DFT results

| formula | system | method | remark | result |
|---|---|---|---|---|
| amorphous HfO2 with 6.7 OH per nm² | reaction O-H* + HfCp2Cl2 → O-Hf(C5H5)Cl2* + CpH (HfCp2Cl2 = dichlorobis(cyclopentadienyl)hafnium) at a full inhibitor layer of butanethiol (bound by BuSH + OH* → C4H9S* + H2O; 3.3 per nm²), 1.19 nm² cell, gas at 10 Pa | transition-state theory on rev-vdW-DF2//r2SCAN+rVV10 | not checked against measurements; a surface atom is drawn up, over an unknown barrier; from a constrained structure, not a true saddle; one patch of a glass that a learned potential made; with estimated vibrations | base-10 logarithm of the per-site net rate in s⁻¹ at 150 °C, assuming no competing reactions -20.9; base-10 logarithm of the per-site net rate in s⁻¹ at 250 °C, assuming no competing reactions -17.4; base-10 logarithm of the per-site net rate in s⁻¹ at 350 °C, assuming no competing reactions -14.9 |
| bare Si0.5Ge0.5(100), with buckled dimers (p(2×2)) | reaction SiCl4 → SiCl3* + Cl*, 1.22 nm² cell, gas at 10 Pa | transition-state theory on rev-vdW-DF2//r2SCAN+rVV10 | this method missed its lab check on sticking probabilities; a by-product's leaving isn't counted; a lower path may exist; one random arrangement of the alloy; the saddle covers only part of the step; with estimated vibrations | base-10 logarithm of the per-site net rate in s⁻¹ at 150 °C, assuming no competing reactions -0.2; base-10 logarithm of the per-site net rate in s⁻¹ at 250 °C, assuming no competing reactions 0.0; base-10 logarithm of the per-site net rate in s⁻¹ at 350 °C, assuming no competing reactions 0.2; base-10 logarithm of the per-site net rate in s⁻¹ at 450 °C, assuming no competing reactions -0.3 |
| a-SiO<sub>2</sub> (4.1 OH/nm²) | reaction O-H* + ZrCp(NMe2)3 → O-Zr(NMe2)3* + CpH (ZrCp(NMe2)3 = (cyclopentadienyl)tris(dimethylamido)zirconium), A = 1.45 nm², P = 10 Pa | transition-state theory on HSE06-D3(BJ)//r2SCAN+rVV10 | r2SCAN+rVV10 missed its lab check on sticking probabilities; a lower path may exist; includes a surface proton's move; one patch of a glass that a learned potential made; the saddle may be that of another motion; the slab has a lower form; with estimated vibrations | base-10 logarithm of the per-site net rate in s⁻¹ at 150 °C, assuming no competing reactions -8.7; base-10 logarithm of the per-site net rate in s⁻¹ at 250 °C, assuming no competing reactions -8.4; base-10 logarithm of the per-site net rate in s⁻¹ at 350 °C, assuming no competing reactions -8.2; base-10 logarithm of the per-site net rate in s⁻¹ at 450 °C, assuming no competing reactions -8.0 |
| Ru(0001) (clean surface) | reaction Ru(EtCp)2 → C14H17Ru* + H* (by C-H scission; Ru(EtCp)2 = bis(ethylcyclopentadienyl)ruthenium) at a full inhibitor layer of aniline (bound by aniline → C6H6N* + ½ H2; 1.9 per nm²), less one molecule per cell,, A = 1.57 nm², P = 10 Pa | transition-state theory on r2SCAN+rVV10 | not checked against measurements; assumes that the H is carried off; with estimated vibrations | base-10 logarithm of the per-site net rate in s⁻¹ at 150 °C, assuming no competing reactions 4.2; base-10 logarithm of the per-site net rate in s⁻¹ at 250 °C, assuming no competing reactions 4.1; base-10 logarithm of the per-site net rate in s⁻¹ at 350 °C, assuming no competing reactions 4.1 |
| a-Al<sub>2</sub>O<sub>3</sub> (7.2 OH/nm²) | reaction CF3COOH → O2CCF3* + H*, A = 1.11 nm², P = 10 Pa | transition-state theory on rev-vdW-DF2//r2SCAN+rVV10 | this method missed its lab check on sticking probabilities; one patch of a glass that a learned potential made; other bonds change too; the product can fall back, so it assumes a further step that takes 1 s; the product is barely a minimum; the slab has a lower form; with estimated vibrations | base-10 logarithm of the per-site net rate in s⁻¹ at 150 °C, assuming no competing reactions -2.0; base-10 logarithm of the per-site net rate in s⁻¹ at 250 °C, assuming no competing reactions -3.8; base-10 logarithm of the per-site net rate in s⁻¹ at 350 °C, assuming no competing reactions -5.5; base-10 logarithm of the per-site net rate in s⁻¹ at 450 °C, assuming no competing reactions -6.7 |
| Mo(110) (clean surface) | reaction HfCl4 → HfCl3* + Cl*, A = 1.12 nm², P = 10 Pa | transition-state theory on optB88-vdW//r2SCAN+rVV10 | r2SCAN+rVV10 missed its lab check on sticking probabilities; an unconfirmed saddle; the product can fall back, so it assumes a further step that takes 1 s; the product is barely a minimum; with estimated vibrations | base-10 logarithm of the per-site net rate in s⁻¹ at 150 °C, assuming no competing reactions -0.7; base-10 logarithm of the per-site net rate in s⁻¹ at 250 °C, assuming no competing reactions -0.6; base-10 logarithm of the per-site net rate in s⁻¹ at 350 °C, assuming no competing reactions -0.5; base-10 logarithm of the per-site net rate in s⁻¹ at 450 °C, assuming no competing reactions -0.4 |
| amorphous WO3 with 4.1 OH per nm² (a model of tungsten's native oxide) | reaction Ru(cymene)(chd) → Ru(cymene)* + chd (Ru(cymene)(chd) = (1,3-cyclohexadiene)(p-cymene)ruthenium), 1.46 nm² cell, gas at 10 Pa | transition-state theory on rev-vdW-DF2//r2SCAN+rVV10 | this method missed its lab check on sticking probabilities; a lower path may exist; an electron probably moves on adsorption; an upper limit; from a constrained structure, not a true saddle; one patch of a glass that a learned potential made; the adsorbed molecule is an ion; with estimated vibrations | base-10 logarithm of the per-site net rate in s⁻¹ at 150 °C, assuming no competing reactions -12.1; base-10 logarithm of the per-site net rate in s⁻¹ at 250 °C, assuming no competing reactions -10.0; base-10 logarithm of the per-site net rate in s⁻¹ at 350 °C, assuming no competing reactions -8.6; base-10 logarithm of the per-site net rate in s⁻¹ at 450 °C, assuming no competing reactions -7.5 |
| clean TiN(100) | reaction Hf(OiPr)4 → C12H27HfO4* + H* (by C-H scission, with the H going to the surface's N; Hf(OiPr)4 = tetraisopropoxohafnium), A = 1.78 nm², P = 10 Pa | transition-state theory on rev-vdW-DF2//r2SCAN+rVV10 | this method missed its lab check on sticking probabilities; the product can fall back, so it assumes a further step that takes 1 s | base-10 logarithm of the per-site net rate in s⁻¹ at 150 °C, assuming no competing reactions -13.4; base-10 logarithm of the per-site net rate in s⁻¹ at 250 °C, assuming no competing reactions -10.9; base-10 logarithm of the per-site net rate in s⁻¹ at 350 °C, assuming no competing reactions -9.3; base-10 logarithm of the per-site net rate in s⁻¹ at 450 °C, assuming no competing reactions -8.0 |
| hydroxylated monoclinic ZrO<sub>2</sub>(-111) with 4.5 bridging OH nm⁻² | reaction O-H* + SiMe2(NMe2)2 → O-SiMe2(NMe2)* + HNMe2 (SiMe2(NMe2)2 = bis(dimethylamino)dimethylsilane), A = 1.33 nm², P = 10 Pa | transition-state theory on optB88-vdW//r2SCAN+rVV10 | r2SCAN+rVV10 missed its lab check on sticking probabilities; includes a rearrangement of the surface | base-10 logarithm of the per-site net rate in s⁻¹ at 150 °C, assuming no competing reactions 3.0; base-10 logarithm of the per-site net rate in s⁻¹ at 250 °C, assuming no competing reactions 2.2; base-10 logarithm of the per-site net rate in s⁻¹ at 350 °C, assuming no competing reactions 1.3; base-10 logarithm of the per-site net rate in s⁻¹ at 450 °C, assuming no competing reactions 0.7 |
| amorphous Si<sub>3</sub>N<sub>4</sub>, surface groups: 4.3 NH<sub>2</sub>/nm² + 4.3 NH/nm² | reaction N-H* + HfI4 → N-HfI3* + HI at a full inhibitor layer of acetylacetone (enol) (bound by Hacac + NH2* → C5H7O2* + NH3; 3.4 per nm²), A = 1.16 nm², P = 10 Pa | transition-state theory on rev-vdW-DF2//r2SCAN+rVV10 | not checked against measurements; from a constrained structure, not a true saddle; its edge-sharing tetrahedra may be unusually reactive; one patch of a glass that a learned potential made; other bonds change too; the final products' energy is unknown; the slab has a lower form; with estimated vibrations | base-10 logarithm of the per-site net rate in s⁻¹ at 150 °C, assuming no competing reactions -54.5; base-10 logarithm of the per-site net rate in s⁻¹ at 250 °C, assuming no competing reactions -44.6; base-10 logarithm of the per-site net rate in s⁻¹ at 350 °C, assuming no competing reactions -37.9 |
| W(110) (clean surface) | reaction Hf(OiPr)4 → Hf(OiPr)3* + OiPr* (Hf(OiPr)4 = tetraisopropoxohafnium) at a full inhibitor layer of (dimethylamino)trimethylsilane (bound by SiMe3(NMe2) → SiC5H14N* + ½ H2; 2.0 per nm²), A = 1.48 nm², P = 10 Pa | transition-state theory on rev-vdW-DF2//r2SCAN+rVV10 | not checked against measurements; a product has no bond to the surface, and might desorb; the inhibitors move aside, over an unknown barrier; the product can fall back, so it assumes a further step that takes 1 s; with estimated vibrations | base-10 logarithm of the per-site net rate in s⁻¹ at 150 °C, assuming no competing reactions -34.4; base-10 logarithm of the per-site net rate in s⁻¹ at 250 °C, assuming no competing reactions -31.0; base-10 logarithm of the per-site net rate in s⁻¹ at 350 °C, assuming no competing reactions -29.0 |
| Cu(111) (clean surface) | reaction HfCp(NMe2)3 → C11H22HfN3* + H* (by C-H scission; HfCp(NMe2)3 = (cyclopentadienyl)tris(dimethylamido)hafnium) at a full inhibitor layer of pivalic acid (bound by tBuCOOH → C5H9O2* + ½ H2; 3.4 per nm²), A = 1.48 nm², P = 10 Pa | transition-state theory on rev-vdW-DF2//r2SCAN+rVV10 | not checked against measurements; a product has no bond to the surface, and might desorb; an unconfirmed saddle; assumes that the H is carried off; the inhibitors move aside, over an unknown barrier; with estimated vibrations | base-10 logarithm of the per-site net rate in s⁻¹ at 150 °C, assuming no competing reactions -16.4; base-10 logarithm of the per-site net rate in s⁻¹ at 250 °C, assuming no competing reactions -13.8; base-10 logarithm of the per-site net rate in s⁻¹ at 350 °C, assuming no competing reactions -11.9 |